Calculated properties

[r2SCAN] KLi3GeS4 (space group P-1): energy above the ground-state hull = 1 meV atom⁻¹, atomisation energy per atom = 3.60 eV/atom, mass density = 2.25 g/cm3
[r²SCAN+rVV10] Li4Sr3Sb4 (space group Immm): NN Sb–Sb separation = 2.85 Å, nearest-neighbour Li–Sb distance = 2.87 Å, nearest-neighbour Sr–Sb distance = 3.34 Å, nearest-neighbour Li–Sr distance = 3.38 Å
[HSE06] Ba2InTiTe5 (space group Cmc21): calculated smallest valence-to-conduction band separation at the same k-point = 1.42 eV, bandgap calculated with spin–orbit coupling (SOC) = 1.41 eV
[r2SCAN] Zr3FeC (space group Cmcm): formation energy per atom = -0.39 eV/atom
[r2SCAN] Ta3CP (space group Cmcm): EFG Vzz (C) = -1.19 ×10²¹ V/m², carbon electric field gradient (EFG) asymmetry parameter = 0.35, EFG Vzz (P) = -2.64 ×10²¹ V/m², phosphorus electric field gradient (EFG) asymmetry parameter = 0.90
[r²SCAN+rVV10] K3Bi3NpS8 (space group R-3m): nearest-neighbour Np–S distance = 2.71 Å, nearest-neighbour Bi–S distance = 2.83 Å, nearest-neighbour K–S distance = 3.17 Å
[r²SCAN+rVV10] Ca5In2Bi6 (space group Pbam): PDOS(EF) of calcium 3d orbitals per eV per atom of Ca = 0.078, PDOS(EF) of indium 5s orbitals per eV per atom of In = 0.005, PDOS(EF) of indium 5p orbitals per eV per atom of In = 0.043, PDOS(EF) of bismuth 6s orbitals per eV per atom of Bi = 0.007, PDOS(EF) of bismuth 6p orbitals per eV per atom of Bi = 0.27
[r2SCAN] Sc3Ir2In3 (space group P-62m): average Bader volume per Sc atom = 10.8 Å^3, average Bader volume per Ir atom = 26.1 Å^3, average Bader volume per In atom = 24.4 Å^3